tetragonal CuSn3O4 (P4mm), +2% equibiaxial strain in (001) by rev-vdW-DF2 -> density of states within about 0.2 eV of the Fermi level 0.237 states/eV per atom, energy relative to the unstrained cell 7.277 meV/atom, mean in-plane stress, positive in tension 3.520 GPa